Computed values

Compound & Symmetry & Case & Functional & Result \\
\hline
GaPHCl & P$\bar{3}$m1, No. 164 & - & r2SCAN+rVV10 & G 14 GPa; Young modulus 36 GPa \\
(11$\bar{2}$2)-oriented Sn$_6$NbZr$_3$Y$_6$ surface & P312, No. 149 & - & r²SCAN & E$_{surf}$ 1.31 J m⁻² \\
AlGaNa$_2$S$_4$ & I$\bar{4}$2m, No. 121 & - & r²SCAN & E$_f$ -1.24 eV per atom \\
ordered In$_{0.125}$Al$_{0.875}$Sb & C2, No. 5 & point defect H$_{i}$ & the study of a defect (r2SCAN+rVV10, against HSE06's band edges) & formation energy of the defect with the Fermi level at mid-gap, under growth conditions that favour it 1.55 eV \\
Be$_7$MgSi$_8$N$_{16}$ & P1, No. 1 & - & r²SCAN & STH binding energy 0.53 eV; self-trapped hole level depth 1.46 eV \\
alpha-TeO2 & P41212 & (101) surface, slab: large & the study of adsorption in HSE06 (starting from r2SCAN's structures) & HSE06 adsorption energy of OH 1.72 eV \\
(100)-oriented Ag$_{47}$SbS$_{24}$ surface & Amm2, No. 38 & - & r²SCAN & E$_{surf}$ 0.35 J m⁻² \\
BiRe$_3$Zr$_4$Ba & P4/nmm, No. 129 & - & PBEsol & mean atomic volume 22.9 Å^3/atom \\